DFT results

- Pd₂BiTe [P6̄m2, No. 187], +1.2% uniaxial strain along [1-100]: DFT (r2SCAN) volume 22.3 Å³/atom
- MoWIr₄In₂ [P4/mmm, No. 123]: TM density of states within about 0.2 eV of the Fermi level 0.489 states/eV per atom